crystal, symmetry, theory, reflectivity for light of wavelength 450 nm [%], reflectivity for light of wavelength 550 nm [%], reflectivity for light of wavelength 633 nm [%], reflectivity for light of wavelength 650 nm [%]
orthorhombic SrMgCu2Zn, Imm2, DFT (r2SCAN), 58, 75, 76, 76
rhombohedral NiSnBi, R-3m, r²SCAN+rVV10, 55, 57, 55, 55